Computed values

Calculations on Co(CH₂CHCH₂)(CO)* dissociation into Co(CO)* and CH₂CHCH₂* on the Co/Si-terminated CoSi(100) surface with harmonic transition-state theory on r²SCAN+rVV10//rev-vdW-DF2 (remark: the same calculation in rev-vdW-DF2 missed its lab check on barriers; the saddle has no imaginary mode on a rigid slab; the energy of spin polarization is rev-vdW-DF2's; may be too high, as its change with spin is borrowed; the slab's lower magnetic state isn't used) yield a log10 k_fwd (s⁻¹) at 200 °C of 0.6, a log10 k_fwd (s⁻¹) at 300 °C of 2.9 and a log10 k_fwd (s⁻¹) at 400 °C of 4.5.